DFT results

formula & system & method & remark & F-S distance at the transition state (a bond that the reaction breaks) [Å] & lower bound on the transition state's imaginary frequency [cm-1] \\
\hline
clean tetragonal SrTiO3(001) with SrO as the outermost layer & etch step SF4(g) → F (on 2 Sr) + F (on 3 Sr and 1 Ti) + SF2 (on 2 O and 2 Sr) (SF4 breaking its S-F bond), A = 1.21 nm² per surface cell & r2SCAN+rVV10 & the saddle covers only a later part of the step & 2.04 & 139 \\
adsorbate-free Cu(110) & etch step SF6(g) → 2 F (each on 2 Cu) + SF4 (on 1 Cu), where the SF4 is held only through its F, with no bond from its S to the surface (SF6 breaking its S-F bond), A = 1.08 nm² per surface cell & r2SCAN+rVV10 & - & 1.70 & 311 \\